DFT results

DFT (PBEsol) predicts that Sc3RuPt2 [P4/mmm, tetragonal] has a B0 of 158 GPa. PET-OMAD-S (machine-learned potential) predicts that Y2VAsO8 [I-4m2, tetragonal] has a B0 of 133 GPa.